compound; symmetry; system; method; remark; ⁹¹Zr principal hyperfine coupling constant of smallest magnitude [MHz]; intermediate-magnitude principal value of the ⁹¹Zr hyperfine tensor [MHz]; ⁹¹Zr principal hyperfine coupling constant of largest magnitude [MHz]
monoclinic ZrO2; P21/c; interstitial H next to interstitial O, charge 0, spin 1/2, about C1 symmetry, nucleus: Zr with 8 O at 2.06 to 2.36 Å, 4.26 Å from the atom with the most spin; HSE06; "this charge is never the stable one; the isotropic part is numerically unsure by about 3 MHz; the isotropic part lacks core polarization"; -2.97; -3.14; -9.05